Computed values

ωB97M-V//ωB97X-D3(BJ) predicts that gaseous ZrCl3(NiPr2) (name: trichloro(diisopropylamido)zirconium) has a cation relaxation energy (E_relaxed − E_neutral geometry) of -0.56 eV and a change in anion energy upon geometry optimization from the neutral structure of -0.57 eV. ωB97M-V//ωB97X-D3(BJ) gives gaseous NiMe2(tmeda) (name: dimethyl(tetramethylethylenediamine)nickel) a cation relaxation energy (E_relaxed − E_neutral geometry) of -0.13 eV.